Calculated properties

Within r2SCAN, PbP in Pmma is found to have a net magnetization of 0.0 μ_B/atom.
Within r²SCAN+rVV10, K3AuPo2 in R-3c, rhombohedral is found to have a net magnetization of 0.0 μ_B/atom.
LiBeSb in F-43m was studied in r²SCAN+rVV10, where its net magnetization equals 0.0 μ_B/atom.
Cs2AgPbBr2Cl4 in I4/mmm, tetragonal was studied in r²SCAN+rVV10, where its net magnetization equals 0.0 μ_B/atom.
Cd2SnBr6 in P-31m, trigonal was studied in r2SCAN, where its net magnetization equals 0.0 μ_B/atom.
Within r²SCAN+D4, Ta2OTe4Br10 in P-1 is found to have a net magnetization of 0.0 μ_B/atom.
CsK2Au3Sb2 in R-3m, rhombohedral was studied in r²SCAN+rVV10, where its net magnetization equals 0.0 μ_B/atom.
SrAl2SiP in P3m1, trigonal was studied in r2SCAN, where its net magnetization equals 0.0 μ_B/atom.
SrAl2C2 in P-3m1, trigonal was studied in r²SCAN+rVV10, where its net magnetization equals 0.0 μ_B/atom.
Y3Ge3Br2 in C2/m, monoclinic was studied in r²SCAN+rVV10, where its net magnetization equals 0.0 μ_B/atom.
Within r²SCAN+rVV10, Zr2N2Po in P63/mmc, hexagonal is found to have a net magnetization of 0.0 μ_B/atom.
CsGa3Ge3Te2 in Amm2 was studied in r2SCAN, where its net magnetization equals 0.0 μ_B/atom.